{"compound": "orthorhombic calcium titanate", "space_group": "Pnma", "system": "face: (0 1 0)", "method": "a search for surface states (r2SCAN)", "calculated part of the gap that surface states fill [eV]": 1.06, "calculated reach of filled surface states into the gap [eV]": 1.06, "calculated reach of empty surface states into the gap [eV]": 0.00}
{"compound": "wolframite-type ScTaO4", "space_group": "P2/c", "method": "r2SCAN+rVV10, averaged at 300 K", "mean hole mass [mₑ]": 3.49}
{"compound": "orthorhombic CaPtZn intermetallic", "space_group": "Pnma", "system": "face: (1 0 1)", "method": "r²SCAN", "share of the equilibrium shape on {101} [%]": 22}
{"compound": "orthorhombic Ag5TlIn7 intermetallic", "space_group": "Imm2", "method": "r²SCAN", "formation energy [eV per atom]": -0.03}
{"compound": "YSe2", "space_group": "C2/m", "method": "r²SCAN", "volume [Å³ per atom]": 26.6}
{"compound": "monoclinic Pb2Pa2O7 (lead protactinium oxide)", "space_group": "Cc", "method": "r²SCAN", "formation energy [eV per atom]": -2.88}
{"compound": "orthorhombic Y4HgS2 (yttrium mercury sulfide)", "space_group": "Cmcm", "method": "GGA-PBEsol", "volume [Å³ per atom]": 23.9}
{"compound": "triclinic MnHf15O32 (manganese hafnium oxide)", "space_group": "P1", "method": "a learned potential, harmonic, on a structure that the potential relaxed and DFT didn't", "lowest optical phonon at Γ (negative if imaginary) by a learned potential [cm⁻¹]": 80, "highest phonon at Γ without the LO shift by a learned potential [cm⁻¹]": 792, "lowest phonon among the waves that double the cell (negative if imaginary) by a learned potential [cm⁻¹]": 61, "most imaginary phonon (negative, or 0 if there is none) by a learned potential [cm⁻¹]": 0, "top of the phonon spectrum by a learned potential [cm⁻¹]": 803, "mean phonon frequency by a learned potential [cm⁻¹]": 378}
{"compound": "Pt15WSe16", "space_group": "Fmm2", "method": "r²SCAN", "bulk modulus [GPa]": 103}
{"compound": "AlAsO3", "space_group": "R-3", "system": "neutral Al vacancy", "method": "r²SCAN", "change of the net moment by a vacancy [μB]": 1}
{"compound": "InNbO4", "space_group": "P2/c", "method": "r2SCAN+rVV10", "density-of-states mass of the electrons [mₑ]": 3.38, "density-of-states mass of the holes [mₑ]": 4.17, "electrons' least distance to the next band, among the states near their edge [eV]": 0.07, "electron mass in the lightest direction [mₑ]": 1.30, "electron mass in the heaviest direction [mₑ]": 2.22, "distance from the electrons' edge to the other spin's [eV]": 0.00}
{"compound": "monoclinic AuSi15C16", "space_group": "Cm", "method": "r²SCAN", "largest atomic moment [μB]": 0.38, "magnetisation [T]": 0.00, "lead of parallel spins over the best other order [meV per magnetic atom]": -23}
{"compound": "monoclinic Mg3Al14O24 (magnesium aluminum oxide)", "space_group": "Cm", "system": "(001) surface plane", "method": "r²SCAN", "surface energy [J/m²]": 1.53}
{"compound": "Hg5TeSe4", "space_group": "P3m1", "method": "r2SCAN+rVV10", "density [g/cm³]": 7.97, "energy above competing phases [meV/atom]": 34, "cohesive energy [eV/atom]": 1.90, "states at Fermi level [per eV per atom]": 0.03}
{"compound": "SrCuBi", "space_group": "P63/mmc", "method": "r²SCAN", "density [g/cm³]": 7.20, "energy above competing phases [meV/atom]": 36, "cohesive energy [eV/atom]": 3.30, "states at Fermi level [per eV per atom]": 0.01}
{"compound": "cubic SrIr4Bi12 intermetallic", "space_group": "Im-3", "method": "r2SCAN+rVV10", "volume [Å³ per atom]": 27.4}
{"compound": "orthorhombic ZrVFe intermetallic", "space_group": "Amm2", "system": "(213) surface plane", "method": "r²SCAN", "surface energy [J/m²]": 2.25}
{"compound": "Y3Fe5O12", "space_group": "Ia-3d", "experimental value": "saturation moment per atom 0.25 μB (garnet, 0 K)", "method": "r2SCAN+U", "net magnetic moment [μB per atom]": 0.25}
{"compound": "MnFePd6", "space_group": "P4/mmm", "method": "r²SCAN", "shear modulus [GPa]": 67, "Young's modulus [GPa]": 177}
{"compound": "La3Pd6Al2", "space_group": "Im-3m", "system": "(110) surface", "method": "r²SCAN", "surface energy [J/m²]": 1.14}
{"compound": "orthorhombic Ti5Si4 (titanium silicide)", "space_group": "Pnma", "system": "(021) surface plane", "method": "r²SCAN", "work function [eV]": 4.10}
{"compound": "CuCd2AlS4", "space_group": "I-4", "method": "r²SCAN", "shear modulus [GPa]": 25, "Young's modulus [GPa]": 67}
{"compound": "pyrochlore La2Hf2O7", "space_group": "Fd-3m", "method": "G0W0@r2SCAN", "calculated excess of the least direct gap over the band gap by G0W0, before the exciton [eV]": 0.00}
{"compound": "rhombohedral Sn2O3 (tin sesquioxide)", "space_group": "R-3", "method": "HSE06", "calculated least direct gap [eV]": 3.54, "density [g/cm³]": 5.03, "energy above competing phases [meV/atom]": 47}